Q: What does HSE06 on r2SCAN geometries give for a Zn atom (bonded to 4 O; 3.81 Å from the defect) at an O vacancy (charge +2; the missing O was bonded to 2 In and 1 Zn; nearest metals Zn at 2.0 Å, In at 2.5 Å, In at 2.6 Å, Zn at 2.8 Å and Zn at 3.0 Å) in InGaZnO4 (amorphous, quench rate = 270 K/ps) (remark: such values missed their lab check; a learned potential made the glass; includes a lasting rearrangement of the glass)?
A: The quadrupole coupling C_Q of ⁶⁷Zn is 30.1 MHz.